Computed values

PdSi2 (I4/mmm)
functional: r2SCAN meta-GGA
density of states within about 0.2 eV of the Fermi energy: 0.409 states/eV per atom
average vF: 7.618 10⁵ m/s
total energy with respect to the C2/m structure: 250.6 meV atom⁻¹

gamma-titanium aluminide (P4/mmm)
functional: DFT-LDA
lowest zone-centre optic mode frequency (negative when imaginary): 272.5 cm^-1

Au2Cu3 (Fdd2)
functional: GGA-PBEsol
formation energy from the elements: -0.01 eV atom⁻¹

Fe3Pt2PdNi6 (Pmm2)
functional: HSE06 hybrid DFT
density of states within about 0.4 eV of the Fermi energy: 0.243 states/eV per atom
degree of spin polarisation around EF: -18.55 %
maximum spin magnetic moment on a single atom: 3.635 Bohr magnetons